Computed values

Formula	Space group	Functional	Remark	Result	experiment
columbite TiO2	-	GFN1-xTB (tight binding)	without LO-TO splitting	highest optical phonon frequency at Γ 706 cm^-1	TiO2 (rutile, P42/mnm): highest zone-centre phonon = 826 cm⁻¹ (single crystal, B2g mode)
In3Al3N4P2	Cm	PET-OMat-S (machine-learned potential)	-	volume 15.9 Å³ per atom	-